r²SCAN+rVV10 gives the S<sub>P</sub> defect (next to 4 In) in tetragonal In<sub>5</sub>GaP<sub>4</sub>As<sub>2</sub> (P-4m2, tetragonal) (1 in 8) a substitutional energy of 0.14 eV.
MACE-MPA-0 (machine-learned potential) gives the W<sub>Mn</sub> defect (next to 7 Al and 5 Mn) in rhombohedral Mn<sub>5</sub>Al<sub>8</sub> (1 in 10) a substitutional energy of 0.50 eV.
DFT (PBEsol) predicts that the Se<sub>Te</sub> defect in 1T-palladium ditelluride (1 in 36) has a substitutional energy of 0.12 eV.
DFT (r2SCAN) predicts that the Mn<sub>Co</sub> defect in tetragonal SrVCoP<sub>2</sub> (I-4m2, tetragonal) (1 in 5) has a substitutional energy of -0.04 eV.
r²SCAN+D3(BJ) gives the Mg<sub>Ca</sub> defect (6-fold site) in rhombohedral Ca<sub>4</sub>PdO<sub>6</sub> (R-3c, rhombohedral) (1 in 16) a substitutional energy of 0.68 eV.
BEEF-vdW predicts that the Zn<sub>Mg</sub> defect (site 1 of 2) in tetragonal Mg<sub>3</sub>Pt<sub>12</sub>Au (P4/mmm, tetragonal) (1 in 6) has a substitutional energy of 1.04 eV.
r²SCAN+SOC predicts that Te substituting for Sn in pyrite-type SnO2 (Pa-3) (1 in 8) has a substitutional energy of 3.40 eV.
DFT (r2SCAN) gives the Ge<sub>B</sub> defect in hexagonal lithium borocarbide (LiBC) (P6<sub>3</sub>/mmc, hexagonal) (1 in 18) a substitutional energy of 4.35 eV.
SOGGA11 gives the P<sub>O</sub> defect (2-fold site) in monoclinic In<sub>2</sub>Ti<sub>2</sub>O<sub>7</sub> (C2/m, monoclinic) (1 in 21) (remark: doubtful: it includes the strain energy of another functional's geometry) a substitutional energy of 6.36 eV.
mBEEF predicts that the S<sub>Ge</sub> defect in rhombohedral GeAs<sub>2</sub>Te<sub>4</sub> (R-3m, rhombohedral) (1 in 4) (remark: doubtful: it includes the strain energy of another functional's geometry) has a substitutional energy of 1.49 eV.
hybrid DFT (HSE06) predicts that a cesium-for-rubidium substitution in RbLaTl2Br6 (R3) (1 in 4) (remark: doubtful: it includes the strain energy of another functional's geometry) has a substitutional energy of -0.07 eV.
hybrid DFT (HSE06) predicts that the Sn<sub>Mo</sub> defect in Cr3Si-type Mo<sub>3</sub>Al (1 in 24) has a substitutional energy of 2.43 eV.
hybrid DFT (HSE06) predicts that the Hf<sub>Sc</sub> defect in rhombohedral ScBiRu<sub>2</sub>O<sub>6</sub> (R3, rhombohedral) (1 in 4) (remark: doubtful: it includes the strain energy of another functional's geometry) has a substitutional energy of -0.24 eV.
MACE-MPA-0 (machine-learned potential) predicts that the Co<sub>Pt</sub> defect (site 3 of 4) in tetragonal Pt<sub>9</sub>AlSn<sub>2</sub> (P4/mmm, tetragonal) (1 in 36) has a substitutional energy of 0.72 eV.
WC predicts that the Ca<sub>K</sub> defect (site 1 of 2) in hexagonal dipotassium diselenide (KSe) (P-62m, hexagonal) (1 in 18) (remark: doubtful: it includes the strain energy of another functional's geometry) has a substitutional energy of -1.78 eV.
PET-OMat-S (machine-learned potential) gives the Mo<sub>Zr</sub> defect in trigonal ordered Hf<sub>1.5</sub>Zr<sub>0.5</sub>N (P-3m1, trigonal) (1 in 6) a substitutional energy of 1.32 eV.
hybrid DFT (HSE06) predicts that Ge substituting for Ga (site 2 of 2) in ZnGa4Al5 (P-1) (1 in 20) has a substitutional energy of 0.44 eV.
hybrid DFT (HSE06) gives the Sb<sub>Ru</sub> defect in CsCl-type ruthenium aluminide (1 in 16) (remark: doubtful: it includes the strain energy of another functional's geometry) a substitutional energy of 0.45 eV.
vdW-DF3-opt1 predicts that the Te<sub>As</sub> defect (site 2 of 5) in monoclinic In<sub>2</sub>Ga<sub>2</sub>BAs<sub>5</sub> (Cm, monoclinic) (1 in 15) (remark: doubtful: it includes the strain energy of another functional's geometry) has a substitutional energy of 0.79 eV.
DFT (PBEsol) gives the Cs<sub>Ba</sub> defect in orthorhombic Ba<sub>2</sub>Au<sub>3</sub>AgGa<sub>4</sub> (C222, orthorhombic) (1 in 6) a substitutional energy of 2.16 eV.
DFT (PBEsol) gives the I<sub>Se</sub> defect (next to 1 Sb and 2 Y) in monoclinic K<sub>2</sub>YSbSe<sub>4</sub> (P2/m, monoclinic) (1 in 16) (remark: doubtful) a substitutional energy of 0.83 eV.
hybrid DFT (HSE06) predicts that the Te<sub>Ca</sub> defect in cubic calcium pyroniobate (Ca<sub>2</sub>Nb<sub>2</sub>O<sub>7</sub>) (Fd-3m, cubic) (1 in 8) has a substitutional energy of 7.26 eV.
DFT (r2SCAN) predicts that the Ag<sub>Cu</sub> defect in monoclinic Ca<sub>4</sub>Cu (Cc, monoclinic) (1 in 6) has a substitutional energy of -0.61 eV.
hybrid DFT (HSE06) predicts that the Cu<sub>Fe</sub> defect in tetragonal Be<sub>12</sub>Fe (I4/mmm, tetragonal) (1 in 4) has a substitutional energy of -0.20 eV.
MS-B86bl predicts that a vanadium atom occupying a Mn lattice site in tetragonal Mn<sub>2</sub>Pt<sub>9</sub>Sn (P4/mmm, tetragonal) (1 in 4) (remark: doubtful: it includes the strain energy of another functional's geometry) has a substitutional energy of -0.64 eV.
mBEEF gives F substituting for O in GeCu2O4 (C2/c) (1 in 16) (remark: doubtful: it includes the strain energy of another functional's geometry) a substitutional energy of -0.28 eV.
r²SCAN+D3(BJ)+SOC predicts that Br substituting for Te (next to 1 Ac, 3 Na and 2 Sb) in Na2AcSbTe4 (P2/m) (1 in 16) (remark: doubtful: it includes the strain energy of another functional's geometry) has a substitutional energy of -0.88 eV.
mBEEF predicts that Pb substituting for Sn (next to 4 Si) in Sn3Ge3Si2 (Pmm2) (1 in 12) (remark: doubtful: it includes the strain energy of another functional's geometry) has a substitutional energy of 0.57 eV.
r²SCAN-L predicts that the Ir<sub>Cr</sub> defect in cubic trichromium silicide (Cr<sub>3</sub>Si) (Pm-3n, cubic) (1 in 24) (remark: doubtful: it includes the strain energy of another functional's geometry) has a substitutional energy of 0.60 eV.
DFT (PBEsol) predicts that S substituting for Cl (site 1 of 2) in Na2CdSnCl6 (R3) (1 in 24) has a substitutional energy of 2.20 eV.
DFT (PBEsol) predicts that the Mg<sub>Ti</sub> defect in orthorhombic TiWSi (Pnma, orthorhombic) (1 in 8) has a substitutional energy of 1.89 eV.
WC gives the Cl<sub>O</sub> defect (site 1 of 3) in orthorhombic SnGa<sub>2</sub>O<sub>4</sub> (Ama2, orthorhombic) (1 in 24) (remark: doubtful: it includes the strain energy of another functional's geometry) a substitutional energy of 3.15 eV.